Computed values

F/Si(100)-(2×1) (1 ML, one F per dimer atom), surface Si atom (bonded to 3 Si, and to C of the adsorbate; 1.4 Å below the adsorbate-free surface's top heavy atom) beside reacted AlEt3 (split into C4H10AlF (with F from the slab, on F) and C2H5 (on Si)), coverage = 0.85/nm2
functional: HSE06 ΔSCF on r2SCAN+rVV10 geometries
remark: its lab check passed, but had no case like this; other products may be lower
core-level Si 2p3/2 binding energy (from the vacuum level of the adsorbate-free surface, calibrated to one measured line): 105.77 eV
core-level Si 2p3/2 binding-energy shift (relative to the substrate's own line): 0.05 eV

OH/H-terminated Si0.5Ge0.5(100) (OH on Si and H on Ge of each dimer, alternating sides along the row), surface Si atom (bonded to 2 Si and Ge, and to F of the adsorbate; 2.9 Å below the adsorbate-free surface's top heavy atom) beside reacted ClF3 (split into Cl (on Si) and 3 × F (on Si)), coverage = 0.82/nm2
functional: HSE06 ΔSCF on r2SCAN+rVV10 geometries
remark: one random arrangement of the alloy; other products may be lower
core-level Si 2p3/2 binding energy (from the vacuum level of the adsorbate-free surface, calibrated to one measured line): 104.78 eV
core-level Si 2p3/2 binding-energy shift (relative to the substrate's own line): 1.05 eV